DFT-r2SCAN run on BiMoO₄Cl (#12) finished: electrons per atom (filled shells, Bi 6s) = 1.8, band centre from the valence band top (filled shells, Bi 6s) = -7.78 eV, electrons per atom (filled shells, Bi 6p) = 1.2, band centre from the valence band top (filled shells, Bi 6p) = -3.62 eV, electrons per atom (filled shells, Mo 4d) = 3.4, band centre from the valence band top (filled shells, Mo 4d) = -3.96 eV
DFT-r2SCAN run on CaRu₂O₆ (calcium ruthenium oxide) (#162) finished: bulk over shear modulus = 2.25, longitudinal sound speed = 5.98 km/s, transverse sound speed = 3.16 km/s, mean sound speed = 3.53 km/s, Debye temperature = 452 K, minimum lattice thermal conductivity = 1.3 W/(m K)
DFT-r2SCAN run on Sr2InAlS5 (Cmc21) finished: energy above hull = 23 meV/atom, cohesive energy = 4.40 eV/atom, density = 3.77 g/cm³
r2SCAN+U run on KCr2O4 (P2/m) finished: absorption of a small sphere in water (400 to 700 nm) = 1.4 μm²/μm³, absorption of a small sphere in water (700 to 1350 nm) = 6.9 μm²/μm³